First-principles data

Crystal	Symmetry	Functional	⟨dNN⟩ (Tl site, 5-fold coordination) [angstrom]
Al2S3SeTl2	C2/m	DFT (PBEsol)	3.369